Simulation summary

orthorhombic Be$_{2}$TeO (space group No. 65) / r2SCAN / mean separation ⟨d⟩ between tellurium and its 4 closest neighbors 2.434 Å
tetragonal ZnAgAu$_{2}$ (space group No. 123) / BLYP / N(E) within ~0.2 eV of E$_{F}$ 0.286 states/eV per atom / average band velocity magnitude at E$_{F}$ 10.55 10⁵ m/s
cubic GaCuRh$_{2}$ (space group No. 225) / r²SCAN+SOC / theoretical band gap 0.00 eV
orthorhombic ZnRh$_{5}$ (space group No. 65) / LDA (remark: doubtful: it includes the strain energy of another functional's geometry) / E$_{f}$ -0.09 eV atom⁻¹
tetragonal InZn$_{2}$LiO$_{4}$ (space group No. 121) / PBEsol / mean atomic volume 12.2 Å3/atom
La3PS2 (space group C2/m) / r2SCAN / theoretical band gap 0.00 eV
tetragonal Pd$_{2}$Pt$_{2}$Co (space group No. 107) / PBEsol / ρ$_{calc}$ 15.69 g cm⁻³ / mean nearest-neighbor separation 2.635 Å / unit-cell parameter a 2.705 Å / lattice constant c 19.16 Å / average Pd-site bond length (12 nearest neighbors) 2.728 Å
YNbO4 (space group P2/c), +2.4% uniaxial strain along [100] / HSE06 / maximum distance from O to its first-shell neighbors 1.974 Å / average lateral strain -0.699 %
rhombohedral AgSr$_{2}$O$_{2}$Br (space group No. 166) / r2SCAN / lowest Γ-point phonon frequency excluding acoustic modes (imaginary reported as negative) 53.89 cm-1 / average ε$_{∞}$ 3.631 / isotropically averaged refractive index n(λ → ∞) 1.905 / signed birefringence (n$_{ε}$ − n$_{ω}$) -0.021
rutile stannic oxide (space group No. 136), at 10 GPa / PBEsol / reciprocal of the direction-averaged inverse hole effective mass 1.329 m_e
In2S3 (space group Pbcn) / r2SCAN / lowest Γ-point phonon frequency excluding acoustic modes (imaginary reported as negative) 59.88 cm-1
TiSi5C6 (space group P3m1) / MS-PBEl / E$_{f}$ -0.20 eV atom⁻¹
PtCu2Al (space group P4/mmm) / PBEsol / θ$_{D}$ from the mean sound velocity 344.8 K
rhombohedral InZr$_{2}$S (space group No. 160) / PBEsol / N(E) within ~0.2 eV of E$_{F}$ 0.521 states/eV per atom / average band velocity magnitude at E$_{F}$ 4.020 10⁵ m/s / G$_{VRH}$ 54.64 GPa / E$_{Hill}$ 140.8 GPa / elastic stiffness constant C$_{11}$ 165.8 GPa / elastic stiffness constant C$_{12}$ 65.45 GPa
PtClBr3 (space group Cc) / r²SCAN+D3(BJ) (remark: without LO-TO splitting) / highest Γ-point phonon frequency 342 cm-1
SrAuSn (space group P4/nmm), on the lattice of SrRhSn / r2SCAN / ρ(300 K) 87.2 uOhm cm